r2SCAN molecular dynamics predicts that the recoil ejection of SiH3 from the surface of H/Si(111) (initially one H atop each surface Si) with 3.5 × 10¹⁴ cm⁻² of added HCl (kick along the outward normal to the group SiH3 as a whole, which has 1 Si-Si bond to the surface and whose Si lies 0.89 Å below the highest atom, 1.15 nm² cell at 0 K) (remark: not checked against measurements) has an outward kinetic energy left to the SiH3 once it has escaped (estimated after a recoil of 3.985 eV) of 0.03 eV and an outward kinetic energy left to the SiH3 once it has escaped (estimated after a recoil of 4.532 eV) of 0.84 eV.